Calculated properties

A freestanding (010) thin film (t = 1.58 nm) of titanium disilicide (Cmcm, no. 63) (11 atomic layers, both faces Si-terminated and cut 1.99 Å above the next Ti layer, 300 K, current along [100]) was studied in RPBE on rescaled r2SCAN geometries (remark: not checked against measurements), where its ballistic Landauer conductance per width equals 10.5 G₀/nm, its ballistic conductance per unit cross-sectional area equals 0.509 ×10¹⁵ S/m², its ratio of ballistic conductance per cross-sectional area to that of the bulk equals 1.43 and its fraction of bulk conductivity at the same constant scattering time equals 1.51.